First-principles data

[rev-vdW-DF2] Q³ α-cristobalite SiO2(101) surface (4.9 SiOH nm⁻²), band of the antisymmetric C-H stretch of CH3 bonded to Si (6 modes per cell) at the reacting site before the step O-SiMe3* + SiH(NMe2)3 → O-SiH(NMe2)2* + SiMe3(NMe2) (earlier: SiMe3(NMe2) binds at O-H and loses NMe2 as HNMe2), 1.6 nm² cell (remark: such values missed their lab check in r2SCAN+rVV10): harmonic band position averaged over modes with intensities as weights = 3010 1/cm